Calculated properties

formula  system  functional  mixing enthalpy ΔH_mix with respect to NbWSe4 and NbWTe4 in the same 2D structure [meV atom⁻¹]
Nb2W2Te3Se5  sheet  MACE-MPA-0 (machine-learned potential)  1.268